With DFT-PBEsol, we obtain for the (001) face of HfMoSi (Pnma, No. 62) (8.1 Å film) a surface energy per unit area of 2.67 J/m2. With PET-OMAD-S (machine-learned potential), we obtain for the (10-10) surface of RuCu (R-3m) (4.5 Å film) a surface energy per unit area of 2.29 J/m2. Calculations on the (100) surface of CoPtGeSi (P21) (9.6 Å film) with MS2 (remark: doubtful: it includes the strain energy of another functional's geometry) yield a surface energy per unit area of 1.01 J/m2. Calculations on the (001) face of β-molybdenum monoboride (7.7 Å film) with WC (remark: doubtful: it includes the strain energy of another functional's geometry) yield a surface energy per unit area of 3.79 J/m2. With PET-OMat-S (machine-learned potential), we obtain for the (11-20) surface of CoAg (P-6m2) (5.3 Å film) a surface energy per unit area of 1.00 J/m2. With PET-OMat-S (machine-learned potential), we obtain for the (010) face of Fe4Ni (Fmmm, No. 69) (3.9 Å film) a surface energy per unit area of 2.36 J/m2. Calculations on the (10-10) face of wurtzite aluminum nitride (5.4 Å film) with SevenNet-0 (machine-learned potential) yield a surface energy per unit area of 1.92 J/m2. Calculations on the (110) face of Sr2InPO6 (Fm-3m, No. 225) (10.9 Å film) with PET-OMat-S (machine-learned potential) yield a surface energy per unit area of 1.39 J/m2. Calculations on the (100) face of ordered Zr0.5Ti0.5Ge0.5Si1.5 (C2, No. 5) (6.5 Å film) with DFT-PBEsol yield a surface energy per unit area of 1.82 J/m2. Calculations on the (100) surface of Mg5ZnO6 (C2/m) (12.7 Å film) with vdW-DF2 (remark: doubtful: it includes the strain energy of another functional's geometry) yield a surface energy per unit area of 0.91 J/m2. With DFT-PBE, we obtain for the (001) face of Ta2NbC3 (Immm, No. 71) (4.7 Å film) (remark: doubtful: it includes the strain energy of another functional's geometry) a surface energy per unit area of 3.45 J/m2. Calculations on the (110) face of potassium hydrogen sulfide (KHS) (P2_1/m, No. 11) (9.5 Å film) with MACE-MPA-0 (machine-learned potential) yield a surface energy per unit area of 0.12 J/m2. Calculations on the (0001) face of hcp metallic lead (8.8 Å film) with PET-OMAD-S (machine-learned potential) yield a surface energy per unit area of 0.35 J/m2. Experiment gives Pb (fcc, Fm-3m) a mean surface energy of 0.56 J/m². With PBE+D3(BJ), we obtain for the (10-10) surface of wurtzite ZnTe (P63mc) (11.1 Å film) (remark: doubtful: it includes the strain energy of another functional's geometry) a surface energy per unit area of 0.46 J/m2. In experiments on ZnTe (F-43m), the surface energy is 0.56 J/m² ((110) face, fracture energy, fracture experiments). Calculations on the (11-20) face of B2AsSb (R3m, No. 160) (7.1 Å film) with DFT-PBEsol yield a surface energy per unit area of 1.36 J/m2. Calculations on the (001) face of alpha-sodium trioxovanadate(V) (8.3 Å film) with DFT-PBEsol yield a surface energy per unit area of 0.40 J/m2. With PET-OMat-S (machine-learned potential), we obtain for the (10-10) surface of MoN (P63/mmc) (5.0 Å film) a surface energy per unit area of 1.56 J/m2. With DFT-PBEsol, we obtain for the (100) face of InScO3 (C2/m, No. 12) (17.2 Å film) a surface energy per unit area of 0.99 J/m2. With DFT-PBE, we obtain for the (001) face of Mo2Re (Fmmm, No. 69) (6.6 Å film) a surface energy per unit area of 2.98 J/m2. With DFT (LDA), we obtain for the (001) surface of B20 MnSi (P213) (6.7 Å film) (remark: doubtful: it includes the strain energy of another functional's geometry) a surface energy per unit area of 2.75 J/m2. With DFT-PBEsol, we obtain for the (100) face of ordered Sn0.5Si0.5O2 (P-42_1m, No. 113) (4.5 Å film) a surface energy per unit area of 0.58 J/m2. With DFT-PBEsol, we obtain for the (100) face of Ba2CdAs2 (Cmc2_1, No. 36) (9.1 Å film) a surface energy per unit area of 0.79 J/m2. Calculations on the (110) face of ordered Ge0.5Si0.5O2 (I4_1md, No. 109) (6.5 Å film) with MACE-MPA-0+D3(BJ) (machine-learned potential) yield a surface energy per unit area of 1.37 J/m2. Calculations on the (11-20) surface of wurtzite MgTe (P63mc) (13.8 Å film) with DFT-PBE yield a surface energy per unit area of 0.28 J/m2. Calculations on the (010) surface of TiTa (Cmmm) (13.7 Å film) with EAM (force field) yield a surface energy per unit area of 1.65 J/m2. Calculations on the (010) face of TiPdSi2 (P2_1/m, No. 11) (3.5 Å film) with DFT-PBE (remark: doubtful: it includes the strain energy of another functional's geometry) yield a surface energy per unit area of 1.42 J/m2. Calculations on the (110) face of BeZnO2 (I-42d, No. 122) (6.1 Å film) with SevenNet-0 (machine-learned potential) yield a surface energy per unit area of 1.02 J/m2. Calculations on the (100) face of TiSnO4 (Pmn2_1, No. 31) (6.2 Å film) with rigid-ion Morse (force field) yield a surface energy per unit area of 2.06 J/m2. Calculations on the (001) face of barium orthostannate (Ba2SnO4) (I4/mmm, No. 139) (6.7 Å film) with WC yield a surface energy per unit area of 0.64 J/m2. Calculations on the (11-20) face of InGaMgO4 (R3m, No. 160) (5.0 Å film) with DFT-PBE (remark: doubtful: it includes the strain energy of another functional's geometry) yield a surface energy per unit area of 1.19 J/m2. Calculations on the (100) surface of W3Mo2 (C2/m) (12.8 Å film) with revPBE (remark: doubtful: it includes the strain energy of another functional's geometry) yield a surface energy per unit area of 3.25 J/m2. With DFT (LDA), we obtain for the (10-10) face of hcp ruthenium metal (7.0 Å film) a surface energy per unit area of 3.55 J/m2.